Simulation summary

With DFT-HSE06, we obtain for Na₂PbGeSe₄ (space group Cm, No. 8) a shortest Ge–neighbor distance in the first coordination shell of 2.352 Å and a longest Ge bond length in the first coordination shell of 2.397 Å.